{"compound": "γ-InSe (R3m) doped with Si on 3.12% of the In sites (5.3×10²⁰ cm⁻³)", "system": "bulk layered crystal, periodic neutral dopants, site beside 3 Se and 1 In (upper half of its layer, along z), undoped r2SCAN+rVV10 lattice, site symmetry 3m, no SOC", "method": "TASK on r2SCAN+rVV10 geometries", "remark": "the same calculation in HSE06 missed its lab check; another form is close in energy, and other methods may prefer it", "computed band gap change of the undoped host at the same electron concentration in a jellium background [eV]": -0.018}
{"compound": "P-4m2 InAlP2 doped with 1.4×10²¹ cm⁻³ Si (12.5% of the In sites)", "system": "ordered alloy phase, periodic dopants in the neutral charge state, undoped r2SCAN lattice vectors, spin-orbit effects omitted", "method": "r2SCAN", "remark": "the same calculation in HSE06 missed its lab check", "computed band gap change of the undoped host at the same electron concentration in a jellium background [eV]": -0.021}
{"compound": "ZnS in the cubic F-43m structure with 1.56% of the Zn atoms replaced by Al (4.0×10²⁰ cm⁻³)", "system": "periodic charge-neutral doping, pristine r2SCAN lattice constants, SOC not included", "method": "r2SCAN", "remark": "the same calculation in HSE06 missed its lab check", "computed band gap change of the undoped host at the same electron concentration in a jellium background [eV]": -0.009, "absorption-edge blueshift for the pristine host with as many added electrons and a uniform compensating background [eV]": 0.786, "electron optical effective mass (undoped host, same electron concentration, jellium background) [m0]": 0.359, "Drude plasma frequency of the pristine host with the same electron concentration and a uniform compensating background [eV]": 1.24}
{"compound": "F-43m GaP with [Zn_Ga] = 1.5×10²¹ cm⁻³ (6.25% of Ga sites)", "system": "periodic charge-neutral doping, pristine r2SCAN lattice constants, SOC not included", "method": "LAK on r2SCAN geometries", "remark": "the same calculation in HSE06 missed its lab check", "computed ΔEg (undoped host, same hole density, jellium background) [eV]": 0.042, "hole optical effective mass (undoped host, same hole concentration, jellium background) [m0]": 0.514, "unscreened ħω_p (undoped host, same hole concentration in jellium) [eV]": 2.03}
{"compound": "R3m-phase InGaZnO4 doped on the Zn site at La/(La + Zn) = 11.1 at.% (1.4×10²¹ La atoms/cm³)", "system": "crystalline, Ga and Zn in distinct layers, ordered neutral dopants, lattice constants fixed at pristine r2SCAN values, SOC neglected", "method": "r2SCAN", "remark": "the same calculation in HSE06 missed its lab check", "computed band gap change of the undoped host at the same electron concentration in a jellium background [eV]": -0.002, "absorption-edge blueshift for the pristine host with as many added electrons and a uniform compensating background [eV]": 1.355, "electron optical effective mass (undoped host, same electron concentration, jellium background) [m0]": 0.465, "Drude plasma frequency of the pristine host with the same electron concentration and a uniform compensating background [eV]": 2.01}
{"compound": "cubic SrTiO3 (Pm-3m) with H on 2.08% of the O sites (1.0×10²¹ cm⁻³)", "system": "periodic array of neutral dopants, at the undoped r2SCAN lattice, no spin-orbit coupling", "method": "TASK on r2SCAN geometries", "remark": "the same calculation in HSE06 missed its lab check", "computed band gap change of the undoped host at the same electron concentration in a jellium background [eV]": 0.101, "electron optical effective mass (undoped host, same electron concentration, jellium background) [m0]": 0.763, "Drude plasma frequency of the pristine host with the same electron concentration and a uniform compensating background [eV]": 1.38}
{"compound": "P-4m2 GaAlAs2 with 6.8×10²⁰ C atoms/cm³ occupying 3.12% of the As positions", "system": "ordered alloy phase, periodic dopants in the neutral charge state, undoped r2SCAN lattice vectors, spin-orbit effects omitted", "method": "HSE06 on r2SCAN geometries", "remark": "this method missed its lab check", "computed ΔEg (undoped host, same hole density, jellium background) [eV]": -0.014, "absorption-edge blueshift for the pristine host with as many holes and a uniform compensating background [eV]": 0.247, "hole optical effective mass (undoped host, same hole concentration, jellium background) [m0]": 0.468, "unscreened ħω_p (undoped host, same hole concentration in jellium) [eV]": 1.42}
{"compound": "F-43m BAs with [Ge_B] = 1.1×10²¹ cm⁻³ (3.12% of B sites)", "system": "periodic charge-neutral doping, pristine r2SCAN lattice constants, SOC not included", "method": "HSE06 on r2SCAN geometries", "remark": "this method missed its lab check", "computed band gap change of the undoped host at the same electron concentration in a jellium background [eV]": -0.030, "electron optical effective mass (undoped host, same electron concentration, jellium background) [m0]": 0.366, "Drude plasma frequency of the pristine host with the same electron concentration and a uniform compensating background [eV]": 2.07}
{"compound": "mercury-doped GaAs (F-43m) with a dopant concentration of 6.9×10²⁰ atoms/cm³ (3.12% of the gallium replaced)", "system": "periodic charge-neutral doping, pristine r2SCAN lattice constants, SOC not included", "method": "LAK on r2SCAN geometries", "remark": "the same calculation in HSE06 missed its lab check", "computed ΔEg (undoped host, same hole density, jellium background) [eV]": 0.000, "absorption-edge blueshift for the pristine host with as many holes and a uniform compensating background [eV]": 0.414, "hole optical effective mass (undoped host, same hole concentration, jellium background) [m0]": 0.427, "unscreened ħω_p (undoped host, same hole concentration in jellium) [eV]": 1.49}
{"compound": "Si-substituted Zn2SnO4 (P4122) (3.12% Zn-site substitution, [Si] = 7.7×10²⁰ cm⁻³)", "system": "neutral dopant in a periodic supercell, site coordinated by 4 O, undoped r2SCAN lattice parameters, site symmetry 2, without SOC", "method": "r2SCAN", "remark": "the same calculation in HSE06 missed its lab check; another form is close in energy, and other methods may prefer it", "computed band gap change of the undoped host at the same electron concentration in a jellium background [eV]": -0.021, "absorption-edge blueshift for the pristine host with as many added electrons and a uniform compensating background [eV]": 1.361, "electron optical effective mass (undoped host, same electron concentration, jellium background) [m0]": 0.469, "Drude plasma frequency of the pristine host with the same electron concentration and a uniform compensating background [eV]": 2.13}
{"compound": "mercury-doped InAs (F-43m) with a dopant concentration of 5.6×10²⁰ atoms/cm³ (3.12% of the indium replaced)", "system": "periodically repeated neutral impurity, at the pure host's r2SCAN+rVV10 lattice constants, SOC not included", "method": "r2SCAN", "remark": "the same calculation in HSE06 missed its lab check", "computed ΔEg (undoped host, same hole density, jellium background) [eV]": 0.010, "absorption-edge blueshift for the pristine host with as many holes and a uniform compensating background [eV]": 0.405, "hole optical effective mass (undoped host, same hole concentration, jellium background) [m0]": 0.476, "unscreened ħω_p (undoped host, same hole concentration in jellium) [eV]": 1.27}
{"compound": "R3m-phase InGaZnO4 doped on the Zn site at V/(V + Zn) = 11.1 at.% (1.4×10²¹ V atoms/cm³)", "system": "crystalline, Ga and Zn in distinct layers, ordered neutral dopants, lattice constants fixed at pristine r2SCAN values, SOC neglected", "method": "r2SCAN", "remark": "the same calculation in HSE06 missed its lab check", "computed band gap change of the undoped host at the same electron concentration in a jellium background [eV]": -0.002, "absorption-edge blueshift for the pristine host with as many added electrons and a uniform compensating background [eV]": 1.354, "electron optical effective mass (undoped host, same electron concentration, jellium background) [m0]": 0.465, "Drude plasma frequency of the pristine host with the same electron concentration and a uniform compensating background [eV]": 2.01}
{"compound": "HfS2 (P-3m1) with 2.08% Cl substitution for S (6.2×10²⁰ cm⁻³)", "system": "periodically doped bulk layered solid, neutral dopants, cell held at the pristine r2SCAN+rVV10 size and shape, no spin-orbit interaction", "method": "r2SCAN on r2SCAN+rVV10 geometries", "remark": "the same calculation in HSE06 missed its lab check", "computed band gap change of the undoped host at the same electron concentration in a jellium background [eV]": 0.011, "electron optical effective mass (undoped host, same electron concentration, jellium background) [m0]": 0.697, "Drude plasma frequency of the pristine host with the same electron concentration and a uniform compensating background [eV]": 1.11}
{"compound": "F-43m AlAs with [Mg_Al] = 1.4×10²¹ cm⁻³ (6.25% of Al sites)", "system": "periodic charge-neutral doping, pristine r2SCAN lattice constants, SOC not included", "method": "HSE06 on r2SCAN geometries", "remark": "this method missed its lab check", "computed ΔEg (undoped host, same hole density, jellium background) [eV]": 0.020, "hole optical effective mass (undoped host, same hole concentration, jellium background) [m0]": 0.554, "unscreened ħω_p (undoped host, same hole concentration in jellium) [eV]": 1.84}
{"compound": "H-substituted anatase TiO2 (I41/amd) ([H] = 9.1×10²⁰ cm⁻³, 1.56% of O sites)", "system": "periodic charge-neutral doping, pristine r2SCAN lattice constants, SOC not included", "method": "r2SCAN", "remark": "the same calculation in HSE06 missed its lab check", "computed band gap change of the undoped host at the same electron concentration in a jellium background [eV]": 0.042, "electron optical effective mass (undoped host, same electron concentration, jellium background) [m0]": 0.880, "Drude plasma frequency of the pristine host with the same electron concentration and a uniform compensating background [eV]": 1.20}
{"compound": "F-43m BP with [Be_B] = 2.7×10²¹ cm⁻³ (6.25% of B sites)", "system": "periodic charge-neutral doping, pristine r2SCAN lattice constants, SOC not included", "method": "TASK on r2SCAN geometries", "remark": "the same calculation in HSE06 missed its lab check", "computed ΔEg (undoped host, same hole density, jellium background) [eV]": 0.040, "hole optical effective mass (undoped host, same hole concentration, jellium background) [m0]": 0.404, "unscreened ħω_p (undoped host, same hole concentration in jellium) [eV]": 3.02}
{"compound": "P-substituted 2H-MoS2 (P63/mmc, 1.56% of S replaced, N_P = 5.8×10²⁰ cm⁻³)", "system": "periodically doped bulk layered solid, neutral dopants, cell held at the pristine r2SCAN+rVV10 size and shape, no spin-orbit interaction", "method": "TASK on r2SCAN+rVV10 geometries", "remark": "the same calculation in HSE06 missed its lab check; the band edge that is followed isn't the host's outermost in this method", "computed ΔEg (undoped host, same hole density, jellium background) [eV]": 0.005}
{"compound": "germanium-doped BP (F-43m) with a dopant concentration of 6.7×10²⁰ atoms/cm³ (1.56% of the boron replaced)", "system": "periodic charge-neutral doping, pristine r2SCAN lattice constants, SOC not included", "method": "LAK on r2SCAN geometries", "remark": "the same calculation in HSE06 missed its lab check", "computed band gap change of the undoped host at the same electron concentration in a jellium background [eV]": -0.005, "electron optical effective mass (undoped host, same electron concentration, jellium background) [m0]": 0.378, "Drude plasma frequency of the pristine host with the same electron concentration and a uniform compensating background [eV]": 1.56}
{"compound": "cubic BN (F-43m) with Be on 1.56% of the B sites (1.3×10²¹ cm⁻³)", "system": "periodic array of neutral dopants, at the undoped r2SCAN lattice, no spin-orbit coupling", "method": "HSE06 on r2SCAN geometries", "remark": "this method missed its lab check", "computed ΔEg (undoped host, same hole density, jellium background) [eV]": -0.023, "hole optical effective mass (undoped host, same hole concentration, jellium background) [m0]": 0.670, "unscreened ħω_p (undoped host, same hole concentration in jellium) [eV]": 1.65}
{"compound": "Pmc21 MgZnO2 doped with 2.6×10^21 cm^-3 Nb on Mg sites (12.5% substitution)", "system": "ordered alloy phase, periodic dopants in the neutral charge state, undoped r2SCAN lattice vectors, spin-orbit effects omitted", "method": "HSE06 on r2SCAN geometries", "remark": "this method missed its lab check", "computed band gap change of the undoped host at the same electron concentration in a jellium background [eV]": -0.304, "absorption-edge blueshift for the pristine host with as many added electrons and a uniform compensating background [eV]": 1.417, "electron optical effective mass (undoped host, same electron concentration, jellium background) [m0]": 0.547, "Drude plasma frequency of the pristine host with the same electron concentration and a uniform compensating background [eV]": 2.58}
{"compound": "carbon-doped AlP (F-43m) with a dopant concentration of 7.6×10²⁰ atoms/cm³ (3.12% of the phosphorus replaced)", "system": "periodic charge-neutral doping, pristine r2SCAN lattice constants, SOC not included", "method": "r2SCAN", "remark": "the same calculation in HSE06 missed its lab check", "computed ΔEg (undoped host, same hole density, jellium background) [eV]": 0.027, "hole optical effective mass (undoped host, same hole concentration, jellium background) [m0]": 0.645, "unscreened ħω_p (undoped host, same hole concentration in jellium) [eV]": 1.27}
{"compound": "aluminum-doped CdTe (F-43m) with a dopant concentration of 9.0×10²⁰ atoms/cm³ (6.25% of the cadmium replaced)", "system": "periodically repeated neutral impurity, at the pure host's r2SCAN+rVV10 lattice constants, SOC not included", "method": "HSE06 on r2SCAN geometries", "remark": "this method missed its lab check", "computed band gap change of the undoped host at the same electron concentration in a jellium background [eV]": -0.076}
{"compound": "carbon-doped BAs (F-43m) with a dopant concentration of 5.7×10²⁰ atoms/cm³ (1.56% of the arsenic replaced)", "system": "periodic charge-neutral doping, pristine r2SCAN lattice constants, SOC not included", "method": "r2SCAN", "remark": "the same calculation in HSE06 missed its lab check", "computed ΔEg (undoped host, same hole density, jellium background) [eV]": 0.009, "hole optical effective mass (undoped host, same hole concentration, jellium background) [m0]": 0.327, "unscreened ħω_p (undoped host, same hole concentration in jellium) [eV]": 1.55}
{"compound": "beryllium-doped SiGe (F-43m) with a dopant concentration of 7.3×10²⁰ atoms/cm³ (3.12% of the silicon replaced)", "system": "ordered alloy phase, periodic dopants in the neutral charge state, undoped r2SCAN lattice vectors, spin-orbit effects omitted", "method": "HSE06 on r2SCAN geometries", "remark": "this method missed its lab check", "computed ΔEg (undoped host, same hole density, jellium background) [eV]": -0.012, "hole optical effective mass (undoped host, same hole concentration, jellium background) [m0]": 0.345, "unscreened ħω_p (undoped host, same hole concentration in jellium) [eV]": 2.42}
{"compound": "GaSb (F-43m) with Te on 3.12% of the Sb sites (5.5×10²⁰ cm⁻³)", "system": "periodic array of neutral dopants, at the undoped r2SCAN+rVV10 lattice, no spin-orbit coupling", "method": "TASK on r2SCAN geometries", "remark": "the same calculation in HSE06 missed its lab check", "computed band gap change of the undoped host at the same electron concentration in a jellium background [eV]": -0.003}
{"compound": "cadmium-doped AlAs (F-43m) with a dopant concentration of 6.8×10²⁰ atoms/cm³ (3.12% of the aluminum replaced)", "system": "periodic charge-neutral doping, pristine r2SCAN lattice constants, SOC not included", "method": "TASK on r2SCAN geometries", "remark": "the same calculation in HSE06 missed its lab check", "computed ΔEg (undoped host, same hole density, jellium background) [eV]": 0.028, "hole optical effective mass (undoped host, same hole concentration, jellium background) [m0]": 0.557, "unscreened ħω_p (undoped host, same hole concentration in jellium) [eV]": 1.30}
{"compound": "hexagonal InN (P63mc) with Ge substituting for 6.25% of the In atoms (2.0×10²¹ cm⁻³)", "system": "periodic charge-neutral doping, pristine r2SCAN lattice constants, SOC not included", "method": "HSE06 on r2SCAN geometries", "remark": "this method missed its lab check", "computed band gap change of the undoped host at the same electron concentration in a jellium background [eV]": -0.182, "absorption-edge blueshift for the pristine host with as many added electrons and a uniform compensating background [eV]": 2.281, "electron optical effective mass (undoped host, same electron concentration, jellium background) [m0]": 0.514, "Drude plasma frequency of the pristine host with the same electron concentration and a uniform compensating background [eV]": 2.32}
{"compound": "germanium (space group Fd-3m) with a substitutional magnesium concentration of 1.4×10²¹ atoms/cm³ (3.12 at.%)", "system": "neutral dopants arranged periodically, fixed undoped r2SCAN cell, without spin-orbit interaction, Ec evaluated at L", "method": "LAK on r2SCAN geometries", "remark": "the same calculation in HSE06 missed its lab check", "computed ΔEg (undoped host, same hole density, jellium background) [eV]": 0.014, "absorption-edge blueshift for the pristine host with as many holes and a uniform compensating background [eV]": 1.207, "hole optical effective mass (undoped host, same hole concentration, jellium background) [m0]": 0.375, "unscreened ħω_p (undoped host, same hole concentration in jellium) [eV]": 3.17}
{"compound": "γ-InSe (R3m) doped with Br on 2% of the Se sites (3.4×10²⁰ cm⁻³)", "system": "bulk layered compound, periodically repeated neutral dopant, 3-fold In-coordinated site in the top half of its layer along z, undoped r2SCAN+rVV10 lattice parameters, site symmetry 3m, scalar-relativistic", "method": "TASK on r2SCAN+rVV10 geometries", "remark": "the same calculation in HSE06 missed its lab check; another form is close in energy, and other methods may prefer it", "computed band gap change of the undoped host at the same electron concentration in a jellium background [eV]": -0.012}
{"compound": "P-4m2 GaAlAs2 doped with 1.4×10²¹ cm⁻³ Be (12.5% of the Ga sites)", "system": "ordered alloy phase, periodic dopants in the neutral charge state, undoped r2SCAN lattice vectors, spin-orbit effects omitted", "method": "r2SCAN", "remark": "the same calculation in HSE06 missed its lab check", "computed ΔEg (undoped host, same hole density, jellium background) [eV]": 0.026, "absorption-edge blueshift for the pristine host with as many holes and a uniform compensating background [eV]": 0.409, "hole optical effective mass (undoped host, same hole concentration, jellium background) [m0]": 0.514, "unscreened ħω_p (undoped host, same hole concentration in jellium) [eV]": 1.92}
{"compound": "P-4m2 GaAlAs2 with 6.8×10²⁰ Cd atoms/cm³ occupying 6.25% of the Ga positions", "system": "ordered alloy phase, periodic dopants in the neutral charge state, undoped r2SCAN lattice vectors, spin-orbit effects omitted", "method": "HSE06 on r2SCAN geometries", "remark": "this method missed its lab check", "computed ΔEg (undoped host, same hole density, jellium background) [eV]": -0.014, "absorption-edge blueshift for the pristine host with as many holes and a uniform compensating background [eV]": 0.247, "hole optical effective mass (undoped host, same hole concentration, jellium background) [m0]": 0.468, "unscreened ħω_p (undoped host, same hole concentration in jellium) [eV]": 1.42}
{"compound": "rutile GeO2:Cl (P42/mnm) with Cl_O on 2.08% of O sites, 1.5×10²¹ cm⁻³", "system": "periodic charge-neutral doping, pristine r2SCAN lattice constants, SOC not included", "method": "TASK on r2SCAN geometries", "remark": "the same calculation in HSE06 missed its lab check", "computed band gap change of the undoped host at the same electron concentration in a jellium background [eV]": -0.013, "absorption-edge blueshift for the pristine host with as many added electrons and a uniform compensating background [eV]": 1.449, "electron optical effective mass (undoped host, same electron concentration, jellium background) [m0]": 0.499, "Drude plasma frequency of the pristine host with the same electron concentration and a uniform compensating background [eV]": 2.03}